Within DFT (r2SCAN), a Mg₃V₂Al₁₈(111) slab [Fd3̄m] (terminated by 3 Al over 3 Al and 6 Al) is found to have an electron work function of 4.50 eV.

Within DFT (r2SCAN), a Ca₃RuO₆(101̄1) slab [R3̄] (terminated by CaO over O) is found to have an electron work function of 4.32 eV.

The (111) surface of Co2HfAl [Fm-3m] (ending in half a plane of Hf over Co) was studied in DFT (r2SCAN), where its electron work function equals 3.17 eV.

a TbIrGe₂(001) slab [Immm] (terminated by 2 Ge over 2 Ir) was studied in DFT (r2SCAN), where its electron work function equals 4.72 eV.

Within DFT (r2SCAN), a SrGaGe(0001) slab [P6₃/mmc] (terminated by Sr over Ga) is found to have an electron work function of 2.78 eV.

a Ti₈ON₄(101) slab [P4̄m2] (terminated by Ti₂ON over Ti₂N₂) was studied in DFT (r2SCAN), where its electron work function equals 2.80 eV.

Within DFT (r2SCAN), a ScCuSi(101̄0) slab [P6̄2m] (terminated by Cu over Si) is found to have an electron work function of 4.42 eV.

a Ba₃Au₂In₄(100) slab [C2/m] (terminated by Au over In) was studied in DFT (r2SCAN), where its electron work function equals 3.01 eV.

Within DFT (r2SCAN), the (001) surface of V6CrMn [Amm2] (ending in V2Mn over V) is found to have an electron work function of 4.49 eV.

Within DFT (r2SCAN), the (10-10) surface of HfMoP [P-62m] (ending in Hf over P) is found to have an electron work function of 3.89 eV.

an Y₂NiPt₃Ge₄(100) slab [P4̄m2] (terminated by YPt₂Ge₂ over YNiPtGe₂) was studied in DFT (r2SCAN), where its electron work function equals 4.29 eV.

Within DFT (r2SCAN), the (001) surface of YCoGe [Pnma] (ending in Y over Ge) is found to have an electron work function of 2.68 eV.

Within DFT (r2SCAN), a Sc₄MgRh₅(001) slab [P4/mmm] (terminated by Rh over Sc) is found to have an electron work function of 3.97 eV.

Within DFT (r2SCAN), a GdB₁₂(110) slab [Fm3̄m] (terminated by 5 B over 5 B) is found to have an electron work function of 5.38 eV.

a cubic SrVO₃(100) slab (terminated by VO₂ over SrO) was studied in DFT (r2SCAN), where its electron work function equals 4.46 eV.

a Fe₂MoAl(100) slab [Fm3̄m] (terminated by MoAl over 2 Fe) was studied in DFT (r2SCAN), where its electron work function equals 4.28 eV.

Within DFT (r2SCAN), a Ca₃Ga₃Al₂(010) slab [Cmcm] (terminated by 2 Ca over 2 Ga) is found to have an electron work function of 2.93 eV.

a Sc₅AsS₄(001) slab [Immm] (terminated by half a layer of ScS over ScS, ScS and ScAs) was studied in DFT (r2SCAN), where its electron work function equals 2.58 eV.

Within DFT (r2SCAN), a LaNi₃Al₉(0001) slab [R32] (terminated by 3 Al over 3 Ni) is found to have an electron work function of 4.38 eV.

The (0001) surface of Y3MgZn4 [R-3m] (ending in Mg over Zn) was studied in DFT (r2SCAN), where its electron work function equals 3.78 eV.

a Ti₅Mn₃(101) slab [P4/mmm] (terminated by Mn over Mn and Mn) was studied in DFT (r2SCAN), where its electron work function equals 3.82 eV.

Within DFT (r2SCAN), the (111) surface of BaVO3 [Pm-3m] (ending in V over BaO3) is found to have an electron work function of 2.71 eV.

Within DFT (r2SCAN), the (100) surface of Y3Cu4Si4 [Immm] (ending in Y3Cu4Si4 over Y3Cu4Si4) is found to have an electron work function of 4.06 eV.

a Sr₂CuInO₃S(102) slab [P4/nmm] (terminated by O over In, SrO and Cu) was studied in DFT (r2SCAN), where its electron work function equals 3.16 eV.

Within DFT (r2SCAN), an AuCu3-type YSn₃(110) slab (terminated by 2 Sn over YSn) is found to have an electron work function of 4.25 eV.

a Zr₃Zn₃C(110) slab [Fd3̄m] (terminated by half a layer of ZnC over 2 Zr) was studied in DFT (r2SCAN), where its electron work function equals 3.43 eV.

Within DFT (r2SCAN), a BaV₆O₁₁(0001) slab [P6₃/mmc] (terminated by BaVO₃ over V) is found to have an electron work function of 2.60 eV.

Within DFT (r2SCAN), a CuAu-I-type MnPt(001) slab (terminated by Pt over Mn) is found to have an electron work function of 5.14 eV.

The (100) surface of Ta2B [I4/mcm] (ending in half a plane of B over Ta) was studied in DFT (r2SCAN), where its electron work function equals 4.27 eV.

a SrAu₂Sn₂(001) slab [P4/nmm] (terminated by Sr over Sn) was studied in DFT (r2SCAN), where its electron work function equals 2.45 eV.

a Co₃GaGe₂(101̄0) slab [P6/mmm] (terminated by half a layer of CoGa over Ge) was studied in DFT (r2SCAN), where its electron work function equals 4.52 eV.

Within DFT (r2SCAN), the (110) surface of V7S8 [P-1] (ending in 2 S over V) is found to have an electron work function of 5.10 eV.